Simulation summary

crystal & system & functional & result \\
\hline
transition state for the gas-phase ligand-exchange reaction GaF$_3$ + SiCl(CH$_3$)$_3$ → GaClF$_2$ + SiF(CH$_3$)$_3$ & reaction path with 2S+1 = 1 & ωB97X-D3(BJ) & r(Si–F) for the bond being formed 2.03 Å; Mayer bond order of the forming Si-F bond 0.41 \\
the product complex of the gas-phase ligand exchange SiF4 + AlI3 → SiF3I + AlFI2 & singlet & ωB97X-D3(BJ) & length of the Si–F bond that is cleaved in the reaction 3.01 Å; Si–F Mayer BO (bond cleaved in the reaction) 0.04; length of the Al–I bond that is cleaved in the reaction 4.11 Å; Al–I Mayer BO (bond cleaved in the reaction) 0.00; d(Si–I) for the bond formed by the reaction 2.34 Å; Mayer bond order of the new Si–I bond made by the reaction 1.35 \\